Computed values

At the LAK on r²SCAN geometries level, an O atom (bonded to 1 In and 3 Zn; 3.43 Å from the defect) at interstitial H (charge -1; as a hydroxyl; nearest metals Zn at 2.4 Å, Zn at 2.5 Å, Zn at 2.5 Å, Zn at 2.6 Å and Zn at 2.7 Å) in amorphous In-Zn-O with In:Zn = 1:5 (remark: such values missed their lab check; a learned potential made the glass; metals trap two of the electrons, and in HSE06 such forms are almost never as stable as charge +1; includes a lasting rearrangement of the glass; the sign means little, as η is near 1) shows a C_Q (e²qQ/h) of ¹⁷O of 3.04 MHz.